Computed values

Formula; Symmetry; Theory; Heat of formation [eV/atom]
CsBaNbSe4; P21/m, No. 11; r2SCAN+rVV10; -1.55
SrZnB2O5; C2, No. 5; r2SCAN+rVV10; -2.65
Tl3LaO6; Ia-3, No. 206; r2SCAN meta-GGA; -1.45
ScMg5Pd6; P2/m, No. 10; r2SCAN meta-GGA; -0.76